First-principles data

r2SCAN meta-GGA predicts that ordered Nb5Sn1.5Ge1.5 (Fmm2) has a plasma frequency of 2.62 eV, a rms Fermi velocity of 3.15 ×10⁵ m/s, a resistivity times mean free path of 24.5 ×10⁻¹⁶ Ω m², a lowest plasma frequency of 2.35 eV, a highest plasma frequency of 3.01 eV and a resistivity times mean free path along best axis of 20.5 ×10⁻¹⁶ Ω m².

r²SCAN+U predicts that FeCaSrO4 (I4mm) has a plasma frequency of 2.50 eV, a rms Fermi velocity of 5.87 ×10⁵ m/s, a resistivity times mean free path of 46.9 ×10⁻¹⁶ Ω m², a lowest plasma frequency of 0.80 eV, a highest plasma frequency of 3.01 eV and a resistivity times mean free path along best axis of 32.6 ×10⁻¹⁶ Ω m².

r2SCAN meta-GGA gives LaAu3In7 (R-3c) a plasma frequency of 3.43 eV, a rms Fermi velocity of 6.86 ×10⁵ m/s, a resistivity times mean free path of 30.3 ×10⁻¹⁶ Ω m², a lowest plasma frequency of 2.12 eV, a highest plasma frequency of 3.93 eV and a resistivity times mean free path along best axis of 23.8 ×10⁻¹⁶ Ω m².

r2SCAN meta-GGA gives GaAuSc (P-6m2) a plasma frequency of 3.84 eV, a rms Fermi velocity of 5.93 ×10⁵ m/s, a resistivity times mean free path of 20.9 ×10⁻¹⁶ Ω m², a lowest plasma frequency of 3.56 eV, a highest plasma frequency of 4.35 eV and a resistivity times mean free path along best axis of 15.7 ×10⁻¹⁶ Ω m².

r²SCAN+U gives FeMn2CaSr3O10 (I4mm) a plasma frequency of 1.41 eV, a rms Fermi velocity of 2.55 ×10⁵ m/s, a resistivity times mean free path of 82.2 ×10⁻¹⁶ Ω m², a lowest plasma frequency of 0.42 eV, a highest plasma frequency of 1.70 eV and a resistivity times mean free path along best axis of 57.6 ×10⁻¹⁶ Ω m².

r2SCAN meta-GGA gives Cr6ScGe6 (Amm2) a plasma frequency of 1.43 eV, a rms Fermi velocity of 2.14 ×10⁵ m/s, a resistivity times mean free path of 57.1 ×10⁻¹⁶ Ω m², a lowest plasma frequency of 0.96 eV, a highest plasma frequency of 1.93 eV and a resistivity times mean free path along best axis of 35.0 ×10⁻¹⁶ Ω m².

r2SCAN meta-GGA gives filled skutterudite Co4SrSb12 a plasma frequency of 2.29 eV, a rms Fermi velocity of 3.68 ×10⁵ m/s, a resistivity times mean free path of 36.6 ×10⁻¹⁶ Ω m² and a spin polarisation of current of 100 %.

r2SCAN meta-GGA gives Cr2MnFeN (P4/mmm) a plasma frequency of 4.01 eV, a rms Fermi velocity of 3.86 ×10⁵ m/s, a resistivity times mean free path of 12.9 ×10⁻¹⁶ Ω m², a lowest plasma frequency of 3.93 eV, a highest plasma frequency of 4.16 eV and a resistivity times mean free path along best axis of 12.5 ×10⁻¹⁶ Ω m².

r2SCAN meta-GGA predicts that Sn2CoTa6 (P-62m) has a plasma frequency of 2.61 eV, a rms Fermi velocity of 3.13 ×10⁵ m/s, a resistivity times mean free path of 23.9 ×10⁻¹⁶ Ω m², a lowest plasma frequency of 2.20 eV, a highest plasma frequency of 3.27 eV and a resistivity times mean free path along best axis of 15.8 ×10⁻¹⁶ Ω m².

r2SCAN meta-GGA gives CaYMg14 (P-6m2) a plasma frequency of 3.80 eV, a rms Fermi velocity of 5.42 ×10⁵ m/s, a resistivity times mean free path of 20.2 ×10⁻¹⁶ Ω m², a lowest plasma frequency of 3.04 eV, a highest plasma frequency of 4.13 eV and a resistivity times mean free path along best axis of 17.7 ×10⁻¹⁶ Ω m².

r2SCAN meta-GGA gives Y3CaSe4 (Cmmm) a plasma frequency of 4.80 eV, a rms Fermi velocity of 7.20 ×10⁵ m/s, a resistivity times mean free path of 16.3 ×10⁻¹⁶ Ω m², a lowest plasma frequency of 4.53 eV, a highest plasma frequency of 5.17 eV and a resistivity times mean free path along best axis of 14.3 ×10⁻¹⁶ Ω m².

r²SCAN+rVV10 predicts that CuLuRbTe3 (Cmcm) has a plasma frequency of 2.09 eV, a rms Fermi velocity of 3.30 ×10⁵ m/s, a resistivity times mean free path of 43.1 ×10⁻¹⁶ Ω m², a lowest plasma frequency of 0.59 eV, a highest plasma frequency of 2.84 eV and a resistivity times mean free path along best axis of 23.7 ×10⁻¹⁶ Ω m².

r2SCAN meta-GGA gives La2Ru2Ge2B (C2/m) a plasma frequency of 2.61 eV, a rms Fermi velocity of 3.44 ×10⁵ m/s, a resistivity times mean free path of 27.1 ×10⁻¹⁶ Ω m², a lowest plasma frequency of 2.08 eV, a highest plasma frequency of 2.96 eV and a resistivity times mean free path along best axis of 21.6 ×10⁻¹⁶ Ω m².

r2SCAN meta-GGA gives schreibersite (triiron phosphide) a plasma frequency of 2.33 eV, a rms Fermi velocity of 2.28 ×10⁵ m/s, a resistivity times mean free path of 26.2 ×10⁻¹⁶ Ω m², a lowest plasma frequency of 1.92 eV, a highest plasma frequency of 2.98 eV and a resistivity times mean free path along best axis of 18.4 ×10⁻¹⁶ Ω m².

r2SCAN meta-GGA gives In2PtBa3 (C2/c) a plasma frequency of 1.98 eV, a rms Fermi velocity of 2.88 ×10⁵ m/s, a resistivity times mean free path of 41.3 ×10⁻¹⁶ Ω m², a lowest plasma frequency of 1.27 eV, a highest plasma frequency of 2.87 eV and a resistivity times mean free path along best axis of 22.5 ×10⁻¹⁶ Ω m².

r2SCAN meta-GGA predicts that Sc8CP3Te3 (R-3m) has a plasma frequency of 2.67 eV, a rms Fermi velocity of 2.77 ×10⁵ m/s, a resistivity times mean free path of 21.5 ×10⁻¹⁶ Ω m², a lowest plasma frequency of 1.61 eV, a highest plasma frequency of 3.06 eV and a resistivity times mean free path along best axis of 16.5 ×10⁻¹⁶ Ω m².

r2SCAN meta-GGA predicts that Ru4Sr3Ge4 (I-43m) has a plasma frequency of 1.92 eV, a rms Fermi velocity of 2.90 ×10⁵ m/s and a resistivity times mean free path of 39.8 ×10⁻¹⁶ Ω m².

r2SCAN meta-GGA predicts that TaZrLaN3 (P2_1/m) has a plasma frequency of 2.83 eV, a rms Fermi velocity of 3.74 ×10⁵ m/s, a resistivity times mean free path of 23.9 ×10⁻¹⁶ Ω m², a lowest plasma frequency of 2.21 eV, a highest plasma frequency of 3.56 eV and a resistivity times mean free path along best axis of 15.6 ×10⁻¹⁶ Ω m².

r2SCAN meta-GGA predicts that GaFe3Nb2 (P6_3/mmc) has a plasma frequency of 2.34 eV, a rms Fermi velocity of 1.68 ×10⁵ m/s, a resistivity times mean free path of 17.3 ×10⁻¹⁶ Ω m², a lowest plasma frequency of 2.21 eV, a highest plasma frequency of 2.57 eV and a resistivity times mean free path along best axis of 13.8 ×10⁻¹⁶ Ω m².

r2SCAN meta-GGA predicts that Ag4TeF10 (I4/m) has a plasma frequency of 0.40 eV, a rms Fermi velocity of 0.50 ×10⁵ m/s, a resistivity times mean free path of 182 ×10⁻¹⁶ Ω m², a lowest plasma frequency of 0.25 eV, a highest plasma frequency of 0.60 eV and a resistivity times mean free path along best axis of 84.5 ×10⁻¹⁶ Ω m².

r2SCAN meta-GGA predicts that LaZnAl (Ima2) has a plasma frequency of 2.00 eV, a rms Fermi velocity of 3.48 ×10⁵ m/s, a resistivity times mean free path of 46.3 ×10⁻¹⁶ Ω m², a lowest plasma frequency of 1.82 eV, a highest plasma frequency of 2.29 eV and a resistivity times mean free path along best axis of 36.8 ×10⁻¹⁶ Ω m².

r2SCAN meta-GGA predicts that Pd9Zr2Y (P4/mmm) has a plasma frequency of 3.57 eV, a rms Fermi velocity of 8.57 ×10⁵ m/s, a resistivity times mean free path of 34.2 ×10⁻¹⁶ Ω m², a lowest plasma frequency of 3.34 eV, a highest plasma frequency of 3.67 eV and a resistivity times mean free path along best axis of 31.5 ×10⁻¹⁶ Ω m².

r²SCAN+rVV10 predicts that AgCsCl3 (I4/mmm) has a plasma frequency of 2.20 eV, a rms Fermi velocity of 5.39 ×10⁵ m/s, a resistivity times mean free path of 57.5 ×10⁻¹⁶ Ω m², a lowest plasma frequency of 1.70 eV, a highest plasma frequency of 2.41 eV and a resistivity times mean free path along best axis of 46.9 ×10⁻¹⁶ Ω m².

r2SCAN meta-GGA predicts that Ga4Ir3Ca (P4/mmm) has a plasma frequency of 4.56 eV, a rms Fermi velocity of 5.68 ×10⁵ m/s, a resistivity times mean free path of 14.5 ×10⁻¹⁶ Ω m², a lowest plasma frequency of 4.17 eV, a highest plasma frequency of 4.74 eV and a resistivity times mean free path along best axis of 13.2 ×10⁻¹⁶ Ω m².